reaction Ru(C2H5)Cp(CO)2* → Ru(CH3CH)Cp(CO)2* + H* on Ru(10-11) by rev-vdW-DF2 => transition-state C–H bond length for the bond being broken 1.52 Å, imaginary frequency of the transition state (magnitude, rigid slab) 728 cm⁻¹, Q$_{ads}$^TS (Bader, net) -1.06 e, zero-point energy correction to the forward activation energy -0.14 eV